| crystal | system | theory | remark | adsorption energy penalty vs. the clean surface (positive = weaker binding) [eV] |
|---|---|---|---|---|
| H2O2 on Cp-precovered Ir(111) (1.9 Cp/nm²) | 1.61 nm² cell | optB88-vdW//rev-vdW-DF2 | the same calculation in rev-vdW-DF2 missed its lab check on clean surfaces; the layer has a lower arrangement that the search missed; the clean surface's cell may differ in width | -0.03 |